Calculated properties

formula & space group & system & method & remark & formation energy per atom [eV per atom] & observed \\
\hline
PbSn$_{3}$Se$_{8}$ & Cmmm & - & PBEsol & - & -0.07 & - \\
TaSbO$_{5}$ & Pmc2$_{1}$ & - & rSCAN & doubtful: it includes the strain energy of another functional's geometry & -2.25 & - \\
nevskite (bismuth monoselenide) & - & - & r2SCAN+D3(BJ) & - & -0.36 & formation enthalpy = -46.1 kJ/mol (298.15 K) \\
Sn2HfNbO6 (tin hafnium niobium oxide) & Fm-3m, #225 & - & PBEsol & - & -2.25 & - \\
PbNbO$_{3}$ & Pm$\bar{3}$m & - & PBE & - & -1.99 & - \\
6H-carborundum & P6$_{3}$mc & - & PBEsol & doubtful: it includes the strain energy of another functional's geometry & -0.27 & formation enthalpy = -65.2 kJ/mol (6H, 298 K) \\
Hf3Mo3C2N4 & P-3m1 & - & PET-MAD-S 1.6 (machine-learned potential) & - & -0.61 & - \\
Mg$_{2}$GeO$_{2}$S$_{2}$ & Cm & - & PBEsol & - & -1.57 & - \\
ZrSi$_{3}$Ge$_{4}$ & Pmm2 & - & r2SCAN & - & 0.19 & - \\
CaBe$_{2}$N$_{2}$ & P$\bar{3}$m1 & - & LDA & doubtful: it includes the strain energy of another functional's geometry & -1.36 & - \\
Sr$_{3}$ZrHf$_{2}$O$_{9}$ & P4/mmm & - & PBEsol & - & -3.36 & - \\
breithauptite (NiSb) & P63/mmc & started as P63/mmc & PBE & - & -0.27 & formation enthalpy = -66.2 kJ/mol (γ) \\
B19 TiPt & - & - & LDA & doubtful: it includes the strain energy of another functional's geometry & -0.97 & - \\
CdGaAlSe$_{4}$ & I$\bar{4}$ & - & PBEsol & - & -0.68 & - \\
Ba2BiTaO6 & C2/m & - & TPSS & doubtful: it includes the strain energy of another functional's geometry & -2.57 & - \\
CdZn$_{2}$In$_{2}$O$_{6}$ & R3m & - & SevenNet-0 (machine-learned potential) & - & -1.40 & - \\